Simulation summary

monoclinic ZrO2, substitutional niobium on the zirconium site adjacent to substitutional chlorine on the oxygen site, charge 0, spin 1, on the O site with 3 Zr at a mean 2.09 Å, about C1 symmetry, nucleus: O with 3 Zr at 2.14 to 2.29 Å and 1 Nb at 2.23 Å, 2.23 Å from the atom with the most spin by HSE06 => ¹⁷O isotropic hyperfine coupling constant 1.01 MHz, ¹⁷O anisotropic HFCC A_aniso (A∥ = A_iso + 2A_aniso) 1.70 MHz, ¹⁷O quadrupolar coupling constant CQ -1.60 MHz, quadrupole asymmetry parameter 0.20, site spin magnetisation (Voronoi-cell integration) 0.054 electrons, p-orbital spin population in the atom's PAW sphere 0.010 electrons
rutile SnO2 (space group No. 136), substitutional indium on the tin site adjacent to substitutional indium on the tin site, charge 0, spin 1, about Cs symmetry, nucleus: O with 1 Sn at 2.13 Å and 2 In at 2.23 to 2.25 Å, with the most spin by DD-PBE0 on HSE06 geometries => ¹⁷O isotropic hyperfine coupling constant -24.6 MHz, ¹⁷O anisotropic HFCC A_aniso (A∥ = A_iso + 2A_aniso) -66.6 MHz, ¹⁷O quadrupolar coupling constant CQ -14.1 MHz, site spin magnetisation (Voronoi-cell integration) 0.916 electrons
alpha-Al2O3 (space group R-3c), C on Al's site next to Mg on Al's site, charge +2, spin 1, about C1 symmetry, nucleus: O with 3 Al at 1.79 to 1.87 Å, 2.55 Å from the atom with the most spin by PBEsol on HSE06 geometries => ¹⁷O isotropic hyperfine coupling constant -7.33 MHz, ¹⁷O anisotropic HFCC A_aniso (A∥ = A_iso + 2A_aniso) -8.31 MHz, ¹⁷O quadrupolar coupling constant CQ 2.72 MHz, site spin magnetisation (Voronoi-cell integration) 0.140 electrons
m-HfO2, substitutional tin on the hafnium site adjacent to substitutional barium on the hafnium site, charge -1, spin 1/2, about C1 symmetry, nucleus: O with 1 O at 2.04 Å and 3 Hf at 2.11 to 2.23 Å, with the most spin by r²SCAN on HSE06 geometries (remark: in a test radical the isotropic part was over 25% off the all-electron value) => ¹⁷O isotropic hyperfine coupling constant -103 MHz, ¹⁷O anisotropic HFCC A_aniso (A∥ = A_iso + 2A_aniso) -86.1 MHz
α-quartz SiO2 (space group No. 154), substitutional iridium on the silicon site, charge -2, spin 1/2, about C1 symmetry, nucleus: O with 2 Si at 1.59 to 1.64 Å, 4.35 Å from the atom with the most spin by r²SCAN on HSE06 geometries (remark: in a test radical the isotropic part was over 25% off the all-electron value) => ¹⁷O isotropic hyperfine coupling constant -3.10 MHz, ¹⁷O anisotropic HFCC A_aniso (A∥ = A_iso + 2A_aniso) -0.59 MHz
HfZrO4 (space group Pc), Mg on Hf's site next to Ta on Hf's site, polar orthorhombic phase, Hf and Zr in alternate (001) planes, charge 0, spin 1/2, about C1 symmetry, nucleus: O with 2 Zr at 2.05 to 2.13 Å and 1 Hf at 2.15 Å, 2.8 Å from the atom with the most spin by DD-PBE0 on HSE06 geometries => ¹⁷O isotropic hyperfine coupling constant -4.91 MHz, ¹⁷O anisotropic HFCC A_aniso (A∥ = A_iso + 2A_aniso) -4.18 MHz, ¹⁷O quadrupolar coupling constant CQ 2.13 MHz, site spin magnetisation (Voronoi-cell integration) 0.022 electrons
beta-Ga2O3 (space group C2/m), Pd on Ga's site, charge -1, spin 1, on the Ga site with 6 O at a mean 2.00 Å, about Cs symmetry, nucleus: O with 2 Ga at 1.79 Å and 1 Pd at 2.12 Å, 2.12 Å from the atom with the most spin by r²SCAN on HSE06 geometries (remark: in a test radical the isotropic part was over 25% off the all-electron value) => ¹⁷O isotropic hyperfine coupling constant -49.8 MHz, ¹⁷O anisotropic HFCC A_aniso (A∥ = A_iso + 2A_aniso) -6.14 MHz
rock-salt MgO, substitutional nitrogen on the oxygen site adjacent to substitutional nitrogen on the oxygen site, charge +1, spin 1/2, about D2h symmetry, nucleus: O with 6 Mg at 1.95 to 2.14 Å, 3.16 Å from the atom with the most spin, mean of 4 alike by DD-PBE0 on HSE06 geometries (remark: this charge is never the stable one) => ¹⁷O isotropic hyperfine coupling constant 0.72 MHz, ¹⁷O anisotropic HFCC A_aniso (A∥ = A_iso + 2A_aniso) -0.13 MHz, ¹⁷O quadrupolar coupling constant CQ 0.58 MHz, site spin magnetisation (Voronoi-cell integration) -0.001 electrons
C-type Y2O3, substitutional silicon on the yttrium site, charge 0, spin 1/2, on the Y site with 6 O at a mean 2.28 Å, about C1 symmetry, nucleus: O with 4 Y at 2.23 to 2.30 Å, 4.26 Å from the atom with the most spin, mean of 2 alike by PBEsol on HSE06 geometries (remark: this charge is never the stable one) => ¹⁷O isotropic hyperfine coupling constant -16.0 MHz, ¹⁷O anisotropic HFCC A_aniso (A∥ = A_iso + 2A_aniso) -2.73 MHz, ¹⁷O quadrupolar coupling constant CQ -0.96 MHz, site spin magnetisation (Voronoi-cell integration) 0.057 electrons
rutile GeO2 (space group No. 136), substitutional mercury on the germanium site, charge -1, spin 1/2, about D2h symmetry, nucleus: O with 3 Ge at 1.87 to 1.90 Å, 4.46 Å from the atom with the most spin, mean of 8 alike by HSE06 => ¹⁷O isotropic hyperfine coupling constant -1.92 MHz, ¹⁷O anisotropic HFCC A_aniso (A∥ = A_iso + 2A_aniso) -1.49 MHz, ¹⁷O quadrupolar coupling constant CQ 8.06 MHz, quadrupole asymmetry parameter 0.14, site spin magnetisation (Voronoi-cell integration) 0.007 electrons, p-orbital spin population in the atom's PAW sphere 0.006 electrons
hexagonal La2O3 (space group No. 164), hydrogen in an interstitial position adjacent to substitutional germanium on the lanthanum site, charge +1, spin 1/2, about Cs symmetry, nucleus: O with 1 Ge at 1.88 Å and 3 La at 2.52 to 2.60 Å, 1.88 Å from the atom with the most spin by DD-PBE0 on HSE06 geometries (remark: this charge is never the stable one) => ¹⁷O isotropic hyperfine coupling constant -87.8 MHz, ¹⁷O anisotropic HFCC A_aniso (A∥ = A_iso + 2A_aniso) -18.0 MHz, ¹⁷O quadrupolar coupling constant CQ -4.83 MHz, site spin magnetisation (Voronoi-cell integration) 0.122 electrons
hafnon (HfSiO4), substitutional nitrogen on the oxygen site adjacent to substitutional aluminum on the silicon site, charge +3, spin 1/2, about C1 symmetry, nucleus: O with 1 N at 1.16 Å and 2 Hf at 2.41 to 2.64 Å, 1.16 Å from the atom with the most spin by DD-PBE0 on HSE06 geometries => ¹⁷O isotropic hyperfine coupling constant -13.0 MHz, ¹⁷O anisotropic HFCC A_aniso (A∥ = A_iso + 2A_aniso) -46.1 MHz, ¹⁷O quadrupolar coupling constant CQ 7.72 MHz, site spin magnetisation (Voronoi-cell integration) 0.226 electrons